DFT results

* dangling bond on a Si atom back-bonded to two Si atoms and one O atom near the HfO₂/SiO₂/Si(001) interface (model 2), 0.5 Å into the Si from interface 1, the upper (001) face of Si against SiO2, total charge 0, reaction: Si• + HF → Si-F + H: r²SCAN + transition-state theory with a kT/h prefactor (remark: one path at one site in one model; the released atom ends up bonded, not free; the reactants have a lower arrangement; not checked against measurements) log₁₀ of the forward reaction rate (s⁻¹) including zero-point energy at 125 °C 2.9, log₁₀ of the forward reaction rate (s⁻¹) including zero-point energy at 400 °C 7.2
* an N dangling bond (backed by two Si) near the interface of nitrided SiO2 on Si(110), 0.3 Å into the amorphous SiO2 from interface 2, total charge 0, reaction: N-H → bare N + H on a nearby anion: HSE06 + transition-state theory with a kT/h prefactor (remark: one path at one site in one model; not checked against measurements) log₁₀ of the forward reaction rate (s⁻¹) including zero-point energy at 125 °C -15.3, log₁₀ of the forward reaction rate (s⁻¹) including zero-point energy at 400 °C -3.5
* a regular Si-O bond near the interface of Si4O5N2 on Si(001), 1.3 Å into the Si from interface 2, total charge 0, reaction: Si-O + H2 → Si-H + H-O: r²SCAN+rVV10 + transition-state theory with a kT/h prefactor (remark: one path at one site in one model; not checked against measurements) log₁₀ of the forward reaction rate (s⁻¹) including zero-point energy at 125 °C -1.0, log₁₀ of the forward reaction rate (s⁻¹) including zero-point energy at 400 °C 4.9, log10 of the reverse-reaction rate per second with zero-point vibrational energy correction, 125 °C 1.0, log10 of the reverse-reaction rate per second with zero-point vibrational energy correction, 400 °C 6.1
* Ge dangling bond with three Ge back-bonds in the near-interface region of Ge(001) covered by HfO₂, 0.7 Å into the Ge from interface 2, the lower (001) face of Ge against HfO2, total charge 0, reaction: Ge-H → bare Ge + H in a nearby bond: RPBE + transition-state theory with a kT/h prefactor (remark: one path at one site in one model; not checked against measurements) log₁₀ of the forward reaction rate (s⁻¹) including zero-point energy at 125 °C -5.4, log₁₀ of the forward reaction rate (s⁻¹) including zero-point energy at 400 °C 2.3, log10 of the reverse-reaction rate per second with zero-point vibrational energy correction, 125 °C 8.4, log10 of the reverse-reaction rate per second with zero-point vibrational energy correction, 400 °C 10.5